Simulation summary

Formula	Space group	System	Functional	Remark	Result
amorphous ternary oxide containing indium and gallium in a mole ratio of 2 to 1	-	O atom (bonded to 1 In and 2 Ga; 2.46 Å from the defect) at interstitial H (charge -1; as H on metal; nearest metals Ga at 1.8 Å, In at 1.8 Å, In at 2.9 Å, Ga at 3.0 Å and Ga at 3.3 Å)	HSE06 on r2SCAN geometries	such values missed their lab check; a learned potential made the glass; usually not the lowest form at this charge	¹⁷O quadrupolar coupling constant C_Q 2.63 MHz
clean (0001) facet of Ru	-	reaction [C4H9S]* + HfI4 → I* + [C4H9S]HfI3 at a full inhibitor layer of butanethiol (bound by BuSH → C4H9S* + ½ H2; 5.7 per nm²), less one molecule per cell,, surface cell area 1.57 nm², p = 10 Pa	transition-state theory on optB88-vdW//r2SCAN+rVV10	not checked against measurements; a lower path may exist; from a constrained structure, not a true saddle; the separated products may be too high; the top may be a constrained point on the way into the layer; with estimated vibrations	log10 of the site-normalised net rate (s⁻¹) at 150 °C, parallel reactions not considered -15.0; log10 of the site-normalised net rate (s⁻¹) at 250 °C, parallel reactions not considered -12.4; log10 of the site-normalised net rate (s⁻¹) at 350 °C, parallel reactions not considered -10.6
adsorbed SiClF₃ on Si/Ti-terminated Ti₅Si₃(0001)	-	-	rev-vdW-DF2	the program warned about an electronic state; some starts fell apart, so it may be short-lived	ZPE change on adsorption -0.02 eV; adsorbate net charge from Bader charge analysis -1.25 e; Δφ on adsorption at 1.44 nm² per adsorbate 0.50 eV; wavenumber of the stiffest harmonic adsorbate mode 844 cm⁻¹
neutral S atom interacting with a neutral Rh atom in vacuum	-	lowest electronic state found, relative to the separated-atom limit	scalar-relativistic Hartree-Fock	not checked against measurements	interaction energy at a separation of 0.25 Å 7783.7 eV; interaction energy at a separation of 0.3 Å 5151.7 eV; interaction energy at a separation of 0.35 Å 3589.4 eV; interaction energy at a separation of 0.4 Å 2512.9 eV; interaction energy at a separation of 0.45 Å 1795.0 eV; interaction energy at a separation of 0.5 Å 1317.6 eV
wurtzite AlN alloyed with Ca and Sn at 4.17% and 4.17% of the cation sites, respectively	-	σ = 0, single SQS configuration, Al₄₄Ca₂Sn₂N₄₈	r2SCAN+rVV10	not checked against measurements	cell parameter a 3.147 Å; c 5.029 Å
dangling bond on nitrogen bridging two silicon atoms, with hydrogen introduced, near the interface of a Si₃N₄ film on (001)-oriented Si	-	within non-crystalline Si₃N₄, 3.4 Å from interface no. 1	HISS	one site in one model; a lower structure may be missing; not checked against measurements	defect passivation energy with chemical potentials set by H₂ molecules (Fermi energy at Si midgap, negative if exothermic) -1.56 eV
trimethyl(pyrrolidino)silane adsorbed on Si(100)-(2×1), with one H on each dimer atom	-	molecular adsorption, coverage 0.85 nm⁻²	RPBE-D3//r2SCAN+rVV10	not checked against measurements	adsorption energy (negative if bound) -0.51 eV
elementary step CHCHCC* → CHCHC* + C* on Al₃Ti(110) with Al termination	-	-	r2SCAN+rVV10//rev-vdW-DF2	the same calculation in rev-vdW-DF2 missed its lab check	ETS − EIS, with the adsorbed reactant as initial state 1.41 eV
CH₂C(O)N adsorbate on Cu(111)	-	-	rev-vdW-DF2	-	d(C–O) in the adsorbate 1.31 Å
low-density amorphous structure of InGaZnO₄ at 5.53 grams per cubic centimetre	-	O atom (bonded to 1 Ga and 2 Zn; to 1 Ga and 3 Zn without the defect; 3.32 Å from the defect) at interstitial H (charge +1; as a hydroxyl; nearest metals In at 2.5 Å, Zn at 2.6 Å, In at 2.6 Å, Zn at 2.7 Å and Ga at 2.9 Å)	r2SCAN meta-GGA	not checked against measurements; a learned potential made the glass; includes a lasting rearrangement of the glass; without the cell's charged background, about 0.2 eV higher per unit of positive charge; with the core hole its sign may differ	ΔEB(O 1s, initial state) with respect to the pristine-film O average -0.13 eV; ΔEB(O 1s, initial state) with respect to the same site in the defect-free cell -0.31 eV
NiSi	Pnma	Fe on Si's site	r2SCAN meta-GGA	not checked against measurements	formation energy relative to the most stable Fe site in the extreme Ni-rich limit, where a native defect has zero formation energy 0.00 eV; formation energy relative to the most stable Fe site in the extreme Si-rich limit, where a native defect has zero formation energy 3.93 eV; ΔEf relative to the most stable Fe site (midpoint chemical potentials) 1.82 eV
wurtzite GaN containing 4.17 at.% boron relative to total cations	-	(0001) growth plane, 0% biaxial strain, disorder represented by a single quasi-random Ga₄₆B₂N₄₈ supercell	DFT-LDA	not checked against measurements	open-circuit longitudinal sound velocity along the c axis 8.26 km/s
unsupported (010) nanosheet comprising 5 cationic layers of orthorhombic Pbcn-Hf₀.₅Zr₀.₅O₂	-	indices defined for lattice constants 4.9, 5.7, 5.2 Å, hafnium and zirconium occupying alternate planes, nothing adsorbed	HSE06 on r2SCAN+rVV10 geometries	not checked against measurements	γ_surf (mean of both faces) 1.30 J/m^2; ΔE vs. bulk monoclinic (P21/c) 502.7 meV per cation; bulk energy of the parent phase with respect to monoclinic P21/c bulk 84.1 meV per cation; vacuum-level difference ΔE_vac between the two sides (absolute value) 0.23 eV
O diffusion along the Σ3(112)[11̄0] symmetric tilt GB in bcc Mo	-	-	r2SCAN meta-GGA	this method missed its lab check	substitutional O energy relative to the most stable O site there 1.53 eV; E(O_i) − E(most stable O state there) 0.00 eV
the aqueous cleavage of the Si-Sb bond of SiH2(OH)-SbH2 (a cluster model of antimony-doped silicon) by OH⁻	-	3 further explicit waters, etchant at 1 mol/L, associative path	ωB97M-V/SMD//B3LYP-D4	this method missed its lab check	electronic energy ΔE of the product complex referenced to the free reactants -137.8 kJ/mol
gaseous SiFI2	-	name: fluorodiiodosilyl radical	ωB97M-V//ωB97X-D3(BJ)	-	I 5p AO contribution to the ionized MO (vertical ionization) 40 %; Si 3p AO contribution to the ionized MO (vertical ionization) 29 %; Si 3s AO contribution to the ionized MO (vertical ionization) 22 %; F 2p AO contribution to the ionized MO (vertical ionization) 5 %; proportion of the orbital vacated on vertical ionisation lying outside the occupied shells of the free atoms 4 %; RMS radius of the orbital vacated by vertical ionization 2.2 Å